SrAgCu2F8 [I-4, No. 82] / r²SCAN / on-site magnetic moment m_Ag: -0.28 Bohr magnetons
ZrV2B6 [P6/mmm, No. 191] / r²SCAN / CIE 1976 lightness: 75 / CIELAB a* (+ red, − green): 2 / CIE b*: 4 / chroma in the CIE L*a*b* colour space: 4
Mg5Rh4Au [P4/mmm, No. 123] / r²SCAN / unscreened Drude plasma frequency ħω_p: 5.64 eV / minimum unscreened plasma energy over polarizations: 5.36 eV / lowest bulk plasmon energy: 15.08 eV / −Re(ε)/Im(ε) at a wavelength of 633 nm: 0.60 / solar absorptance of an opaque sample: 31 % / luminous transmittance T_lum for a 10 nm thin film: 29 %
CeIr5 [P6/mmm, No. 191] / r²SCAN / Ce 5d PDOS per atom integrated over occupied states: 2.4 / occupied Ce 5d band center relative to the Fermi level: -2.98 eV / Ce 4f PDOS per atom integrated over occupied states: 1.1 / occupied Ce 4f band center relative to the Fermi level: -0.72 eV / Ir 5d PDOS per atom integrated over occupied states: 7.8 / occupied Ir 5d band center relative to the Fermi level: -3.12 eV